compound	space group	system	method	net magnetic moment μ [μB per atom]
Co1 Pd3 Ti8	P4/mmm	(110) plane strained biaxially by +3%	DFT (r2SCAN)	0.05